Relaxed structures from a DFT study of a Si vacancy near the interface of Al2O3 on 4H-SiC(0001)

They can include metastable forms and reference structures, such as a clean host or a free molecule. Learned potentials proposed many of the starting structures, and made any amorphous part.

A periodic cell (Al50C75H4O81Si74, charge -1, net moment 1 μB), relaxed in r2SCAN:
284
Lattice="11.0974 0 0 -0.4268 11.0892 0 0.2194 0.2714 24.2736" pbc="T T T"
C 8.2 0.758 0.139
C 10.354 3.071 0.222
C 7.327 3.701 0.232
C 4.3 4.415 0.162
C 6.507 6.627 0.166
C 0.466 8.182 0.175
C 5.617 9.587 0.201
C 0.054 0.084 0.317
C 5.196 1.473 0.3
C 3.476 7.483 0.26
C 8.692 8.882 0.278
C 2.667 10.307 0.272
C 2.248 2.283 0.355
C 1.318 5.213 0.396
C 9.479 5.95 0.43
Si 4.767 6.174 0.714
Si 6.509 0.226 0.781
Si 8.633 2.482 0.78
Si 5.613 3.229 0.822
Si 1.74 6.993 0.841
Si 6.894 8.364 0.77
Si 0.948 9.879 0.831
Si 3.502 0.925 0.874
Si 0.484 1.821 0.873
Si 7.743 5.417 0.867
Si 3.96 9.157 0.931
Si 9.015 10.648 0.882
Si 2.667 4.01 0.984
Si 9.934 7.675 0.966
Si 10.726 4.713 1.054
C 6.482 0.276 2.73
C 8.617 2.489 2.733
C 5.606 3.275 2.748
C 4.804 6.385 2.697
C 6.72 8.338 2.729
C 3.507 0.97 2.787
C 0.514 1.773 2.789
C 2.665 4.014 2.846
C 7.742 5.441 2.778
C 1.757 6.942 2.771
C 9.854 7.678 2.842
C 4.087 8.997 2.831
C 0.948 9.874 2.773
C 8.998 10.595 2.79
C 10.732 4.715 2.893
C 5.21 7.897 2.942
Si 1.787 0.511 3.391
Si 9.873 1.257 3.389
Si 6.9 2.013 3.352
Si 3.933 2.728 3.401
Si 9.007 4.206 3.423
Si 6.02 5.033 3.363
Si 3.1 5.786 3.387
Si 0.056 6.456 3.45
Si 8.1 7.175 3.389
Si 2.27 8.633 3.394
Si 10.319 9.399 3.41
Si 7.262 10.087 3.371
Si 4.392 10.806 3.393
Si 0.938 3.492 3.453
C 1.774 0.524 5.302
C 9.87 1.268 5.302
C 6.885 2.018 5.279
C 3.915 2.74 5.307
C 0.929 3.495 5.339
C 9.01 4.226 5.324
C 6.021 5.023 5.288
C 3.076 5.756 5.306
C 0.055 6.454 5.34
C 8.117 7.189 5.305
C 2.234 8.644 5.313
C 10.313 9.406 5.313
C 7.276 10.111 5.293
C 4.354 10.844 5.306
Si 6.463 0.291 5.926
Si 3.476 1.011 5.925
Si 0.491 1.757 5.931
Si 8.586 2.5 5.93
Si 5.61 3.258 5.919
Si 2.642 3.987 5.933
Si 10.727 4.72 5.947
Si 7.735 5.461 5.939
Si 9.863 7.693 5.936
Si 0.927 9.896 5.934
Si 9.019 10.628 5.922
Si 4.754 6.208 5.993
Si 1.765 6.942 5.955
Si 6.888 8.421 5.993
Si 3.896 9.165 5.998
C 6.453 0.284 7.814
C 3.474 1.025 7.812
C 0.488 1.759 7.821
C 8.577 2.504 7.825
C 5.617 3.261 7.812
C 2.628 3.991 7.824
C 10.723 4.721 7.834
C 7.738 5.472 7.825
C 1.766 6.934 7.843
C 9.863 7.689 7.816
C 0.918 9.885 7.822
C 9.01 10.639 7.811
C 4.756 6.218 7.856
C 6.867 8.418 7.852
C 3.901 9.156 7.863
Si 5.183 1.53 8.437
Si 2.198 2.261 8.45
Si 10.29 2.986 8.447
Si 10.729 11.117 8.445
Si 8.149 0.777 8.453
Si 7.317 3.76 8.477
Si 4.331 4.473 8.465
Si 1.334 5.207 8.473
Si 9.445 5.969 8.464
Si 6.47 6.688 8.501
Si 3.461 7.435 8.499
Si 0.476 8.161 8.467
Si 8.592 8.92 8.466
Si 5.604 9.662 8.502
Si 2.608 10.405 8.473
C 8.124 0.77 10.344
C 5.178 1.542 10.305
C 10.273 2.974 10.328
C 9.455 5.99 10.335
C 8.575 8.927 10.34
C 10.73 11.103 10.331
C 2.201 2.269 10.358
C 7.318 3.784 10.396
C 4.328 4.477 10.356
C 1.329 5.193 10.377
C 6.466 6.692 10.376
C 3.458 7.434 10.386
C 0.481 8.15 10.36
C 5.592 9.65 10.395
C 2.611 10.41 10.367
Si 0.479 1.751 10.915
Si 8.556 2.49 10.919
Si 9 10.648 10.938
Si 6.411 0.296 11
Si 3.488 1.052 10.966
Si 5.614 3.252 10.963
Si 2.621 3.99 10.969
Si 10.688 4.713 10.961
Si 4.762 6.206 10.981
Si 1.748 6.908 10.993
Si 9.857 7.711 10.994
Si 6.877 8.415 11.031
Si 3.882 9.162 10.991
Si 0.909 9.868 10.972
Si 7.788 5.529 11.068
H 0.512 1.713 12.389
O 10.564 4.657 12.541
H 4.73 6.173 12.471
O 6.192 0.376 12.628
O 3.615 1.131 12.631
O 8.428 2.417 12.571
O 5.573 3.168 12.628
O 2.754 4.006 12.642
O 1.827 6.863 12.649
O 9.742 7.894 12.642
O 6.91 8.285 12.625
O 3.778 9.263 12.633
O 0.903 9.67 12.609
O 9.066 10.732 12.568
O 8 5.704 12.693
Al 4.267 10.845 13.526
Al 3.927 2.849 13.617
Al 8.1 7.437 13.617
Al 9.336 4.127 13.694
Al 2.011 8.492 13.71
Al 10.17 9.42 13.75
Al 9.565 1.05 13.782
Al 6.887 2.329 13.76
Al 2.56 5.438 13.953
O 10.317 2.635 14.153
O 10.52 11.134 14.399
O 7.956 1.02 14.624
O 5.074 1.871 14.643
O 7.712 3.765 14.577
O 2.721 10.176 14.596
O 3.907 4.37 14.749
O 2.907 7.106 14.724
O 8.69 8.9 14.661
O 2.068 1.774 14.803
O 0.468 8.709 14.783
O 1.241 4.609 14.94
Al 1.143 11.13 14.864
Al 0.707 2.865 15.058
O 9.728 5.261 15.061
O 5.197 10.403 15.116
O 7.561 6.83 15.27
Al 7.838 5.133 15.743
Al 6.682 11.175 15.815
Al 0.113 5.557 15.962
Al 3.871 9.622 16.084
Al 4.708 1.412 16.304
Al 8.099 8.392 16.296
Al 4.422 4.411 16.443
Al 2.907 7.205 16.492
O 11.022 2.447 16.639
O 1.035 6.895 16.647
Al 0.412 8.625 16.623
O 0.637 10.705 16.581
O 6.212 4.36 16.706
O 4.571 8.047 16.814
O 2.34 8.909 16.84
O 6.367 1.376 16.881
O 7.396 10.044 16.939
O 3.485 11.12 17.013
O 9.72 8.46 17.135
O 4.036 2.802 17.189
O 3.265 5.573 17.244
O 8.768 5.075 17.311
Al 0.276 0.966 17.512
O 0.26 4.775 17.596
Al 6.857 2.928 17.653
Al 9.956 3.621 17.702
O 7.214 7.518 17.813
O 8.526 2.558 17.913
Al 1.951 10.479 17.867
O 1.869 1.128 18.338
Al 1.814 5.29 18.335
Al 8.513 6.445 18.403
Al 5.426 7.825 18.397
O 10.127 0.255 18.484
O 0.62 9.019 18.578
Al 3.233 2.189 18.659
Al 7.184 10.331 18.741
Al 9.965 8.928 18.946
O 5.595 9.595 18.987
O 2.288 3.674 19.115
O 10.437 2.87 19.277
O 6.208 3.382 19.318
Al 9.192 1.496 19.393
O 9.784 7.169 19.394
O 2.613 10.065 19.425
O 4.563 1.161 19.543
O 5.491 6.269 19.498
O 7.403 0.857 19.555
O 1.644 6.49 19.64
O 3.769 7.943 19.611
Al 1.985 8.362 19.716
O 8.368 9.404 19.657
O 8.18 5.388 19.794
Al 4.241 10.41 19.819
Al 0.842 3.174 20.041
Al 6.529 4.981 19.994
Al 5.984 1.986 20.42
Al 4.414 6.902 20.839
O 1.305 1.8 20.947
Al 9.4 6.229 20.929
O 9.679 1.026 21.135
O 10.469 9.629 21.11
O 0.625 4.457 21.159
Al 1.476 6.076 21.445
Al 0.34 0.309 21.544
O 4.379 2.68 21.507
O 1.75 8.39 21.544
Al 8.611 9.207 21.457
O 3.401 5.61 21.593
O 8.244 7.396 21.643
O 4.355 10.271 21.601
O 5.678 7.822 21.743
O 7.234 2.275 21.806
O 6.469 5.061 21.813
O 10.883 6.814 21.788
Al 2.84 1.606 21.852
O 7.241 10.29 21.98
O 1.815 11.038 21.99
O 9.231 4.656 22.066
Al 8.367 0.862 22.361
Al 0.061 8.467 22.441
Al 7.672 3.886 22.547
Al 6.853 6.757 22.487
Al 5.673 9.498 22.511
Al 3.918 4.143 22.567
Al 2.81 9.691 22.572
Al 10.871 4.28 22.73
O 3.683 8.202 23.148
O 11.047 0.511 23.21
O 2.623 2.82 23.16
O 1.263 5.312 23.238
O 9.367 9.068 23.15
H 5.401 1.746 23.477
H 9.753 6.283 23.617

A periodic cell (Al50C75H4O81Si74, charge -2, net moment 2 μB), relaxed in r2SCAN:
284
Lattice="11.0974 0 0 -0.4268 11.0892 0 0.2194 0.2714 24.2736" pbc="T T T"
Si 3.819 9.117 0.007
C 5.608 9.646 0.066
C 8.164 0.789 0.166
C 4.26 4.445 0.213
C 6.451 6.657 0.162
C 0.422 8.198 0.234
C 5.151 1.51 0.335
C 10.32 3.096 0.261
C 7.29 3.731 0.268
C 3.406 7.407 0.289
C 8.64 8.893 0.33
C -0.002 0.116 0.356
C 2.203 2.322 0.422
C 1.281 5.242 0.436
C 9.438 5.975 0.466
C 2.591 10.39 0.504
Si 4.695 6.236 0.727
Si 6.81 8.403 0.742
Si 6.455 0.236 0.781
Si 8.592 2.507 0.819
Si 0.442 1.848 0.929
Si 5.577 3.264 0.863
Si 7.692 5.454 0.889
Si 1.753 7.021 0.855
Si 0.868 9.894 0.883
Si 8.959 10.67 0.921
Si 3.479 1.005 0.984
Si 2.629 4.051 1.041
Si 9.885 7.691 1.032
Si 10.693 4.743 1.092
C 6.445 0.284 2.735
C 6.666 8.359 2.726
C 0.479 1.789 2.832
C 8.583 2.503 2.763
C 5.576 3.295 2.782
C 7.713 5.457 2.796
C 4.792 6.417 2.761
C 1.709 6.949 2.808
C 0.918 9.886 2.814
C 8.958 10.605 2.822
C 3.482 0.996 2.861
C 2.639 4.041 2.895
C 10.701 4.73 2.926
C 9.818 7.691 2.888
C 5.135 7.945 2.96
C 4.128 8.921 3.112
Si 1.754 0.525 3.437
Si 9.834 1.266 3.426
Si 6.865 2.018 3.379
Si 6.003 5.051 3.408
Si 3.079 5.827 3.433
Si 8.058 7.186 3.42
Si 2.248 8.619 3.438
Si 7.21 10.088 3.399
Si 4.376 10.8 3.432
Si 3.909 2.76 3.459
Si 0.912 3.514 3.493
Si 8.977 4.219 3.451
Si 0.03 6.47 3.494
Si 10.281 9.409 3.455
C 1.734 0.544 5.337
C 9.831 1.258 5.333
C 6.862 1.996 5.306
C 6.028 4.972 5.319
C 3.113 5.817 5.346
C 8.121 7.174 5.329
C 10.263 9.414 5.347
C 7.197 10.051 5.317
C 4.29 10.915 5.339
C 3.888 2.776 5.351
C 0.918 3.514 5.373
C 9.001 4.216 5.351
C 0.047 6.46 5.379
C 2.156 8.688 5.352
Si 6.419 0.267 5.945
Si 5.599 3.253 5.942
Si 8.945 10.603 5.941
Si 3.44 1.047 5.95
Si 0.458 1.769 5.953
Si 8.556 2.494 5.951
Si 2.644 4.043 5.959
Si 10.711 4.731 5.971
Si 7.726 5.45 5.955
Si 4.871 6.301 6
Si 1.765 6.971 5.978
Si 9.834 7.689 5.956
Si 6.737 8.286 5.996
Si 3.853 9.208 6
Si 0.877 9.911 5.96
C 6.424 0.278 7.843
C 3.444 1.038 7.841
C 0.46 1.765 7.842
C 5.597 3.259 7.841
C 9.84 7.691 7.843
C 0.884 9.898 7.85
C 8.974 10.636 7.835
C 8.552 2.502 7.851
C 2.61 4.006 7.851
C 10.705 4.725 7.858
C 7.719 5.471 7.854
C 4.746 6.224 7.89
C 1.75 6.946 7.87
C 6.833 8.409 7.886
C 3.86 9.18 7.902
Si 8.12 0.771 8.471
Si 5.159 1.53 8.455
Si 2.173 2.272 8.46
Si 10.267 2.99 8.458
Si 7.294 3.76 8.496
Si 4.319 4.488 8.479
Si 1.317 5.218 8.486
Si 9.425 5.97 8.48
Si 6.449 6.689 8.535
Si 3.453 7.449 8.509
Si 0.455 8.17 8.48
Si 8.551 8.914 8.478
Si 5.572 9.653 8.524
Si 2.581 10.41 8.491
Si 10.696 11.12 8.457
C 5.16 1.535 10.329
C 10.259 2.974 10.338
C 10.709 11.106 10.346
C 8.112 0.764 10.373
C 2.179 2.268 10.369
C 7.3 3.776 10.424
C 4.316 4.472 10.384
C 1.315 5.193 10.394
C 9.443 5.982 10.354
C 6.456 6.685 10.422
C 3.449 7.438 10.41
C 0.472 8.155 10.379
C 8.561 8.922 10.364
C 5.576 9.648 10.446
C 2.589 10.411 10.391
Si 0.46 1.751 10.922
Si 8.55 2.488 10.921
Si 6.399 0.297 11.021
Si 3.464 1.045 10.963
Si 5.596 3.241 10.991
Si 2.607 3.983 10.971
Si 10.678 4.708 10.974
Si 4.745 6.201 11.003
Si 1.74 6.907 10.993
Si 9.851 7.703 10.992
Si 3.86 9.167 11.023
Si 0.894 9.877 10.982
Si 8.991 10.639 10.956
Si 7.778 5.518 11.086
Si 6.871 8.407 11.07
H 0.489 1.708 12.399
H 4.694 6.162 12.498
O 3.586 1.113 12.626
O 8.451 2.425 12.581
O 2.739 3.973 12.647
O 10.564 4.62 12.556
O 9.774 7.861 12.644
O 0.903 9.693 12.633
O 9.103 10.712 12.594
O 6.215 0.415 12.664
O 5.562 3.117 12.665
O 8.012 5.668 12.717
O 1.838 6.855 12.654
O 6.94 8.269 12.668
O 3.73 9.275 12.682
Al 3.889 2.776 13.621
Al 8.137 7.387 13.625
Al 4.281 10.93 13.605
Al 6.921 2.263 13.713
Al 9.313 4.078 13.68
Al 2.107 8.474 13.667
Al 10.23 9.383 13.725
Al 9.603 1.004 13.819
Al 2.599 5.404 13.918
O 10.319 2.601 14.192
O 10.535 11.082 14.471
O 7.982 0.984 14.627
O 4.965 1.681 14.634
O 7.693 3.717 14.583
O 3.943 4.32 14.716
O 2.96 7.069 14.705
O 8.791 8.818 14.668
O 2.796 10.193 14.7
O 2.077 1.726 14.772
O 0.572 8.691 14.761
O 1.27 4.58 14.91
Al 1.176 11.074 14.859
Al 0.735 2.83 15.046
O 9.725 5.211 15.053
O 5.253 10.358 15.168
O 7.597 6.783 15.288
Al 7.839 5.07 15.761
Al 6.733 11.144 15.837
Al 0.128 5.541 15.889
Al 3.957 9.537 16.114
Al 4.704 1.302 16.34
Al 8.199 8.34 16.288
Al 4.446 4.323 16.404
Al 2.991 7.121 16.466
O 1.084 6.854 16.626
Al 0.509 8.607 16.563
O 0.767 10.611 16.607
O 11.132 2.367 16.651
O 4.666 7.937 16.718
O 6.207 4.247 16.767
O 6.361 1.325 16.881
O 2.436 8.814 16.945
O 7.52 9.993 16.889
O 3.909 2.728 17.041
O 9.856 8.46 17.137
O 3.283 5.484 17.203
O 3.653 10.955 17.24
O 8.767 5.032 17.322
Al 0.366 0.875 17.496
O 0.238 4.735 17.49
Al 9.973 3.565 17.639
O 8.584 2.48 17.776
Al 6.884 2.813 17.754
O 7.321 7.501 17.806
Al 2.026 10.371 18.012
Al 1.783 5.209 18.22
Al 5.502 7.744 18.312
O 1.921 0.997 18.401
Al 8.572 6.388 18.43
O 9.836 11.26 18.507
Al 3.149 2.24 18.563
O 0.767 9.039 18.679
Al 7.316 10.217 18.686
Al 10.058 8.892 18.935
O 5.667 9.527 18.856
O 2.192 3.645 19.058
O 10.418 2.869 19.244
O 7.566 0.743 19.349
O 4.518 1.431 19.32
Al 9.237 1.426 19.324
O 3.771 7.704 19.334
O 6.31 3.284 19.436
O 5.611 6.211 19.448
O 9.856 7.137 19.398
Al 4.519 10.777 19.426
Al 2.036 8.036 19.523
O 1.571 6.321 19.566
O 8.483 9.341 19.659
O 2.888 10.033 19.688
O 8.247 5.358 19.826
Al 6.604 4.911 20.027
Al 0.777 3.21 20.068
Al 5.811 1.926 20.653
Al 4.46 6.837 20.705
O 1.275 1.842 20.969
Al 9.396 6.237 20.976
O 9.71 1.077 21.114
O 5.112 11.206 21.081
O 0.594 4.48 21.197
O 10.553 9.645 21.22
O 1.879 8.154 21.342
O 3.404 5.626 21.547
Al 1.47 6.103 21.467
Al 8.664 9.201 21.47
Al 2.637 9.74 21.485
Al 0.278 0.373 21.582
O 4.306 2.719 21.563
O 8.2 7.417 21.623
O 5.557 7.897 21.664
O 6.459 5.107 21.826
O 10.875 6.861 21.828
Al 2.778 1.696 21.914
O 7.254 2.314 21.851
O 7.41 10.351 21.945
O 1.787 11.106 22.049
O 9.226 4.697 22.123
Al 5.699 9.878 22.255
Al 8.416 0.932 22.38
Al 6.753 6.864 22.473
Al 7.654 3.934 22.594
Al 3.873 4.212 22.627
Al -0.053 8.466 22.61
O 3.939 9.594 22.571
Al 10.861 4.306 22.785
O 11.003 0.551 23.244
O 2.569 2.866 23.225
O 9.335 9.022 23.201
O 1.266 5.335 23.26
H 5.324 1.788 23.513
H 9.714 6.307 23.654

A periodic cell (Al50C75H4O81Si74, charge -3, net moment 3 μB), relaxed in r2SCAN:
284
Lattice="11.0974 0 0 -0.4268 11.0892 0 0.2194 0.2714 24.2736" pbc="T T T"
Si 3.808 9.148 0.062
C 5.601 9.648 0.115
C 8.145 0.801 0.183
C 6.448 6.67 0.216
C 5.136 1.519 0.347
C 10.309 3.119 0.267
C 7.283 3.743 0.286
C 4.259 4.478 0.256
C 0.414 8.219 0.257
C 11.067 0.14 0.358
C 2.186 2.351 0.426
C 3.428 7.447 0.391
C 8.611 8.901 0.397
C 1.278 5.274 0.451
C 9.43 5.993 0.486
C 2.567 10.415 0.526
Si 6.439 0.243 0.82
Si 8.583 2.518 0.837
Si 0.425 1.87 0.936
Si 5.569 3.27 0.883
Si 7.69 5.46 0.925
Si 4.712 6.269 0.851
Si 1.756 7.05 0.905
Si 6.776 8.399 0.854
Si 0.84 9.928 0.9
Si 8.936 10.684 0.947
Si 3.454 1.034 0.999
Si 2.62 4.077 1.059
Si 10.689 4.763 1.109
Si 9.881 7.704 1.068
C 6.398 0.261 2.751
C 0.444 1.823 2.832
C 8.567 2.507 2.774
C 5.575 3.258 2.792
C 7.72 5.449 2.825
C 1.731 7.001 2.83
C 0.814 9.956 2.81
C 8.918 10.617 2.834
C 3.411 1.091 2.859
C 2.625 4.075 2.904
C 10.7 4.75 2.939
C 4.837 6.343 2.879
C 9.851 7.694 2.91
C 6.709 8.313 2.857
Si 1.711 0.566 3.428
Si 9.816 1.277 3.428
Si 6.846 1.981 3.383
Si 6.022 4.976 3.441
Si 2.223 8.775 3.389
Si 7.191 10.098 3.426
Si 4.219 10.805 3.375
Si 3.888 2.786 3.464
Si 0.901 3.53 3.494
Si 8.983 4.215 3.457
Si 3.07 5.838 3.459
Si 0.065 6.491 3.505
Si 8.122 7.169 3.451
C 5.469 7.618 3.548
Si 10.25 9.433 3.464
C 5.225 7.862 5.115
C 1.741 0.537 5.332
C 9.852 1.274 5.337
C 6.869 1.991 5.308
C 6.03 4.945 5.342
C 8.162 7.172 5.35
C 2.169 8.672 5.331
C 7.28 10.129 5.331
C 4.308 10.879 5.312
C 3.891 2.758 5.355
C 0.904 3.494 5.376
C 9 4.216 5.358
C 3.038 5.732 5.359
C 0.053 6.451 5.386
C 10.278 9.415 5.356
Si 3.907 9.133 5.839
Si 6.428 0.271 5.928
Si 3.463 1.017 5.928
Si 8.563 2.492 5.95
Si 5.606 3.229 5.946
Si 4.761 6.194 5.922
Si 6.871 8.399 5.921
Si 0.901 9.893 5.943
Si 8.989 10.636 5.944
Si 0.469 1.76 5.952
Si 2.616 3.997 5.959
Si 10.713 4.723 5.971
Si 7.726 5.452 5.963
Si 1.759 6.96 5.965
Si 9.864 7.684 5.962
C 6.442 0.269 7.833
C 3.464 1.016 7.827
C 0.476 1.753 7.845
C 5.611 3.24 7.845
C 4.758 6.204 7.835
C 9.864 7.682 7.849
C 6.864 8.404 7.833
C 3.913 9.13 7.798
C 0.908 9.883 7.841
C 9.002 10.634 7.84
C 8.567 2.494 7.854
C 2.618 3.981 7.855
C 10.716 4.713 7.862
C 7.737 5.459 7.856
C 1.763 6.93 7.865
Si 5.175 1.511 8.443
Si 2.624 10.373 8.437
Si 8.138 0.76 8.463
Si 2.192 2.247 8.455
Si 10.283 2.978 8.457
Si 7.307 3.749 8.491
Si 4.332 4.472 8.46
Si 1.331 5.202 8.48
Si 9.441 5.961 8.478
Si 6.46 6.684 8.486
Si 3.475 7.429 8.465
Si 0.478 8.158 8.472
Si 8.574 8.906 8.464
Si 5.596 9.634 8.476
Si 10.724 11.108 8.454
C 5.179 1.522 10.32
C 10.277 2.96 10.341
C 10.733 11.091 10.347
C 8.129 0.753 10.37
C 2.2 2.249 10.368
C 7.318 3.765 10.422
C 4.333 4.462 10.368
C 1.33 5.178 10.394
C 9.46 5.972 10.354
C 6.469 6.679 10.384
C 3.467 7.425 10.379
C 0.49 8.141 10.374
C 8.577 8.91 10.353
C 5.594 9.633 10.413
C 2.623 10.385 10.353
Si 3.487 1.023 10.947
Si 0.48 1.737 10.921
Si 8.566 2.475 10.917
Si 9.009 10.625 10.944
Si 6.415 0.28 11.004
Si 5.613 3.229 10.972
Si 2.626 3.969 10.959
Si 10.692 4.696 10.973
Si 4.763 6.193 10.974
Si 1.762 6.895 10.977
Si 9.868 7.693 10.983
Si 6.884 8.396 11.043
Si 3.885 9.148 10.995
Si 0.923 9.862 10.964
Si 7.788 5.513 11.069
H 0.506 1.697 12.398
H 4.719 6.161 12.47
O 3.606 1.093 12.616
O 8.466 2.407 12.582
O 2.764 3.961 12.639
O 10.569 4.609 12.557
O 1.864 6.847 12.642
O 9.785 7.855 12.638
O 6.947 8.261 12.645
O 0.937 9.692 12.619
O 9.114 10.695 12.587
O 6.228 0.391 12.651
O 5.58 3.107 12.651
O 8.006 5.672 12.703
O 3.753 9.26 12.658
Al 3.929 2.776 13.595
Al 8.135 7.375 13.61
Al 2.127 8.472 13.65
Al 4.295 10.904 13.584
Al 6.929 2.249 13.71
Al 9.328 4.053 13.68
Al 10.223 9.376 13.713
Al 9.606 0.99 13.81
Al 2.611 5.391 13.91
O 10.33 2.581 14.193
O 10.527 11.064 14.473
O 7.986 0.971 14.626
O 4.987 1.685 14.627
O 7.701 3.706 14.577
O 3.959 4.311 14.711
O 2.969 7.057 14.7
O 8.79 8.803 14.663
O 2.806 10.155 14.685
O 2.073 1.677 14.789
O 0.583 8.714 14.752
O 1.284 4.556 14.903
Al 1.17 11.025 14.855
Al 0.748 2.801 15.049
O 9.735 5.187 15.053
O 5.257 10.351 15.161
O 7.604 6.768 15.282
Al 7.853 5.056 15.759
Al 6.733 11.138 15.839
Al 0.141 5.519 15.882
Al 3.957 9.531 16.11
Al 4.701 1.3 16.33
Al 8.201 8.327 16.286
Al 4.452 4.312 16.404
Al 2.991 7.113 16.46
O 1.078 6.854 16.592
Al 0.509 8.603 16.555
O 0.765 10.593 16.615
O 11.136 2.362 16.656
O 4.668 7.934 16.714
O 6.212 4.232 16.772
O 6.359 1.318 16.881
O 7.521 9.982 16.888
O 3.909 2.721 17.048
O 2.435 8.8 16.958
O 9.859 8.455 17.135
O 3.283 5.475 17.198
O 3.635 10.956 17.212
O 8.778 5.031 17.321
Al 0.37 0.867 17.499
O 0.255 4.728 17.488
Al 9.981 3.564 17.647
O 8.584 2.488 17.786
Al 6.88 2.797 17.776
O 7.32 7.493 17.805
Al 2.031 10.365 18.02
Al 1.797 5.191 18.232
Al 5.496 7.741 18.32
O 1.922 0.986 18.409
Al 8.559 6.371 18.439
O 9.829 11.269 18.504
Al 3.154 2.226 18.575
O 0.768 9.036 18.702
Al 7.326 10.214 18.689
Al 10.06 8.864 18.936
O 5.674 9.527 18.864
O 2.198 3.633 19.072
O 7.567 0.741 19.339
O 4.523 1.416 19.331
Al 9.237 1.429 19.333
O 10.423 2.877 19.253
O 3.795 7.693 19.317
O 9.848 7.12 19.399
O 6.299 3.283 19.453
O 5.623 6.211 19.466
Al 2.064 8.034 19.515
Al 4.536 10.768 19.474
O 1.581 6.323 19.553
O 8.494 9.34 19.667
O 2.901 10.019 19.701
O 8.245 5.344 19.835
Al 0.775 3.223 20.092
Al 6.602 4.908 20.058
Al 5.8 1.936 20.688
Al 4.463 6.844 20.72
O 1.267 1.852 20.988
Al 9.387 6.239 20.991
O 9.702 1.076 21.113
O 5.116 11.213 21.116
O 0.592 4.508 21.205
O 1.947 8.112 21.329
O 10.536 9.641 21.276
Al 1.473 6.141 21.481
Al 8.645 9.202 21.49
Al 2.63 9.723 21.517
Al 0.27 0.374 21.598
O 4.302 2.721 21.583
O 3.411 5.63 21.558
O 8.179 7.415 21.627
O 5.548 7.903 21.691
O 10.865 6.894 21.831
Al 2.767 1.704 21.941
O 7.258 2.326 21.861
O 6.459 5.115 21.852
O 7.4 10.361 21.958
O 1.771 11.104 22.042
O 9.226 4.713 22.135
Al 5.694 9.882 22.311
Al 8.422 0.939 22.406
Al 6.74 6.877 22.521
Al 7.657 3.943 22.62
O 3.931 9.607 22.61
Al 3.874 4.232 22.662
Al 10.969 8.47 22.682
Al 10.865 4.334 22.804
O 10.962 0.573 23.246
O 2.551 2.904 23.224
O 9.268 8.997 23.248
O 1.259 5.378 23.269
H 5.314 1.783 23.526
H 9.693 6.321 23.674
